DFT results

We ran RPBE-D3//r²SCAN+rVV10 on the F₂/amorphous SiO₂ adsorption system, dried surface with strained, exposed silicon and 1.4 free OH per nm² (coverage 0.69 per nm², reacted: split into 2 × F (on Si), 1 F-F bond opened) (remark: the same calculation in r2SCAN+rVV10 missed its lab check; one small patch, and a learned potential made the glass; the surface is metastable, as it has a lower form; other products may be lower) and found that its reactive adsorption energy from the gas (negative if exothermic) is -5.75 eV.
We ran RPBE-D3//r²SCAN+rVV10 on RuO₄/Si(111):H, with each top-layer Si bonded to a single H (coverage 0.87 per nm², reacted: split into Ru (on Si), 2 × OH (with H from the surface, on Si) and 2 × O (on Si), 4 Ru-O bonds opened) (remark: not checked against measurements; other products may be lower) and found that its reactive adsorption energy from the gas (negative if exothermic) is -3.27 eV.